Computed values

Within r2SCAN, Ag substituting for Co at the Σ11 (113)[1-10] symmetric tilt grain boundary in fluorite CoSi₂ (1.07 solute atoms/nm²) (remark: not checked against measurements) is found to have a segregation energy at the most favorable site relative to the corresponding bulk CoSi₂ site, negative if segregating of -0.80 eV.